Calculated properties

Within r2SCAN+U, CaCrP2O7 (P-1) is found to have a free path beyond which half of the heat is carried at 300 K by the Boltzmann equation in r2SCAN+U of 7.0 nm and a share of the heat-carrying phonons' scattering that is by four-phonon collisions at 300 K by the Boltzmann equation in r2SCAN+U of 21.7 %.
Sc3CoC4 (Immm) was studied in DFT (r2SCAN), where its net moment equals 0.0 μB per atom.